We ran HSEsol on Rh4NiSi2 (R-3m) and found that its D(E) averaged from about 0.4 eV below to about 0.4 eV above EF is 0.504 states/eV per atom. When Mo at the vanadium position (Mo(V)) in 1T-vanadium disulfide (site fraction 1/9) is calculated with BEEF-vdW (remark: doubtful: it relaxed to a cell whose proportions differ from the given one's by over 8%), the D(E) averaged from about 0.4 eV below to about 0.4 eV above EF is 0.539 states/eV per atom, the spin polarization P close to the Fermi level is 11.93 %, the total spin magnetic moment of the cell is 2.789 μB and the maximum local spin moment is 0.426 μB. We ran optPBE-vdW on CaMg5Pt6 (Cmmm) and found that its D(E) averaged from about 0.4 eV below to about 0.4 eV above EF is 0.244 states/eV per atom. We ran vdW-DF-C09 on ZrNi4In (F-43m) and found that its D(E) averaged from about 0.4 eV below to about 0.4 eV above EF is 0.846 states/eV per atom. When La3ScNi8 (Cm) is calculated with HSE06, the D(E) averaged from about 0.4 eV below to about 0.4 eV above EF is 0.407 states/eV per atom. We ran PBEsol on Ni9CuSi2 (P4/mmm) and found that its D(E) averaged from about 0.4 eV below to about 0.4 eV above EF is 1.062 states/eV per atom, its spin polarization P close to the Fermi level is -22.03 % and its maximum local spin moment is 0.386 μB. When Ti5Pd (P4/mmm) is calculated with HSE06, the D(E) averaged from about 0.4 eV below to about 0.4 eV above EF is 0.806 states/eV per atom. We ran r2SCAN on a neutral Au monovacancy (V(Au)) (next to 6 Ag, 4 Au and 2 Cu) in Au6Ag5Cu (Immm) (supercell size: 36 atoms) and found that its D(E) averaged from about 0.4 eV below to about 0.4 eV above EF is 0.261 states/eV per atom. When a neutral Cu monovacancy (V(Cu)) in IrCu2Al4 (Cmmm) (supercell size: 28 atoms) is calculated with PBEsol, the D(E) averaged from about 0.4 eV below to about 0.4 eV above EF is 0.258 states/eV per atom. We ran r2SCAN on SrHfIr2Al (I-4m2) and found that its D(E) averaged from about 0.4 eV below to about 0.4 eV above EF is 0.488 states/eV per atom. When a neutral Bi monovacancy (V(Bi)) (site 1 of 4) in Ca4Ni3Bi8 (P-4m2) (supercell size: 30 atoms) is calculated with optB88-vdW (remark: doubtful: the cells may differ in a second way, such as a distortion that only some of them made, so their differences needn't come from the stated change), the D(E) averaged from about 0.4 eV below to about 0.4 eV above EF is 0.598 states/eV per atom. When RbWBr6 (R-3m) is calculated with r2SCAN (remark: doubtful: a missing or small moment may come from starting with too little spin, or none), the D(E) averaged from about 0.4 eV below to about 0.4 eV above EF is 0.865 states/eV per atom.